Simulation summary

Bi2Sb2SeTe5 (Cm) was studied in SevenNet-l3i5+D3(BJ) (machine-learned potential), where its lowest zone-centre optic mode frequency (negative when imaginary) equals 20.34 cm-1.
Within PBEsol, Hf2CoAuSn2 (R3m) is found to have a lowest zone-centre optic mode frequency (negative when imaginary) of 87.41 cm-1.
YScAlN3 (P3m1) was studied in SevenNet-0 (machine-learned potential), where its lowest zone-centre optic mode frequency (negative when imaginary) equals 145.3 cm-1.
Within PBEsol, HfMoN2 (P-6m2) is found to have a lowest zone-centre optic mode frequency (negative when imaginary) of 94.40 cm-1.
Fe2CoNi (Pmmm) was studied in SevenNet-0 (machine-learned potential), where its lowest zone-centre optic mode frequency (negative when imaginary) equals 106.9 cm-1.
Sn2Ge3SeTe4 (Cm) was studied in PET-OMAD-S (machine-learned potential), where its lowest zone-centre optic mode frequency (negative when imaginary) equals 39.12 cm-1.
Within PET-OMat-S (machine-learned potential), MnNbO4 (I-4m2) (remark: doubtful: it relaxed to a cell whose proportions differ from the given one's by over 8%) is found to have a lowest zone-centre optic mode frequency (negative when imaginary) of 105.1 cm-1.
Within PBEsol, RuCuAl4 (I422) is found to have a lowest zone-centre optic mode frequency (negative when imaginary) of 149.3 cm-1.
ScPdZnAl (F-43m) was studied in PET-OMAD-S (machine-learned potential), where its lowest zone-centre optic mode frequency (negative when imaginary) equals 107.5 cm-1.
Within PET-MAD-S 1.6 (machine-learned potential), Ta2NbGe6 (C222) is found to have a lowest zone-centre optic mode frequency (negative when imaginary) of 112.5 cm-1.
Within PBEsol, Hf2ZrTiN4 (C2/m) is found to have a lowest zone-centre optic mode frequency (negative when imaginary) of 129.7 cm-1.
Within PET-OMat-S (machine-learned potential), PbGeCSi (R3m) is found to have a lowest zone-centre optic mode frequency (negative when imaginary) of 70.53 cm-1.
Fe3CoNi2 (C2/m) was studied in SevenNet-0 (machine-learned potential), where its lowest zone-centre optic mode frequency (negative when imaginary) equals 114.0 cm-1.
NbWSi4 (Cmmm) was studied in PBEsol, where its lowest zone-centre optic mode frequency (negative when imaginary) equals 164.6 cm-1.
Within PET-OMat-S (machine-learned potential), MoCoNiSi3 (R3m) is found to have a lowest zone-centre optic mode frequency (negative when imaginary) of 119.5 cm-1.
PtCu2Al2 (C2/m) was studied in PBE, where its lowest zone-centre optic mode frequency (negative when imaginary) equals 94.32 cm-1.
Within PET-MAD-S 1.6 (machine-learned potential), HfZr2N3 (I4/mmm) is found to have a lowest zone-centre optic mode frequency (negative when imaginary) of 116.7 cm-1.
Within EAM (force field), CoCuAl2 (Pmn21) (remark: doubtful: it relaxed to a cell whose proportions differ from the given one's by over 8%) is found to have a lowest zone-centre optic mode frequency (negative when imaginary) of 95.98 cm-1.
Within PBE, AuCuSb2 (P-3m1) is found to have a lowest zone-centre optic mode frequency (negative when imaginary) of 66.99 cm-1.
Ni3P2Cl2 (C2/m) was studied in PBE, where its lowest zone-centre optic mode frequency (negative when imaginary) equals -72.74 cm-1.
Within PBE+D3(BJ), ordered PtSe0.25S1.75 (P3m1) is found to have a lowest zone-centre optic mode frequency (negative when imaginary) of 116.3 cm-1.
Within PBEsol, Ta2CuAl (Pmmm) is found to have a lowest zone-centre optic mode frequency (negative when imaginary) of 76.94 cm-1.
Within MACE-MPA-0 (machine-learned potential), Ge3SSeTe (P3m1) is found to have a lowest zone-centre optic mode frequency (negative when imaginary) of 53.62 cm-1.
Within PET-OMat-S (machine-learned potential), CoCuAs4 (P-1) is found to have a lowest zone-centre optic mode frequency (negative when imaginary) of 74.53 cm-1.
Within MACE-MPA-0 (machine-learned potential), TiTaSi2 (Immm) is found to have a lowest zone-centre optic mode frequency (negative when imaginary) of 49.66 cm-1.
Within PET-OMAD-S (machine-learned potential), ordered AlAs0.25Sb0.75 (R3m) is found to have a lowest zone-centre optic mode frequency (negative when imaginary) of 42.33 cm-1.
Within PBE, TiTaRuCo (P4mm) is found to have a lowest zone-centre optic mode frequency (negative when imaginary) of 127.2 cm-1.
Within PET-OMAD-S+D3(BJ) (machine-learned potential), ordered Mg0.5Zn0.5Br2 (C2/m) is found to have a lowest zone-centre optic mode frequency (negative when imaginary) of 67.36 cm-1.
β-Sn3N4 (P63/m) was studied in PBEsol, where its lowest zone-centre optic mode frequency (negative when imaginary) equals 35.40 cm-1.
Within SevenNet-0+D3(BJ) (machine-learned potential), ZnTlGaO4 (R3m) is found to have a lowest zone-centre optic mode frequency (negative when imaginary) of 69.65 cm-1.
HgGeSe2 (Pmn21) was studied in PBEsol, where its lowest zone-centre optic mode frequency (negative when imaginary) equals 30.55 cm-1.
TaNb5N6 (P-62m) was studied in MACE-MPA-0 (machine-learned potential), where its lowest zone-centre optic mode frequency (negative when imaginary) equals 163.7 cm-1.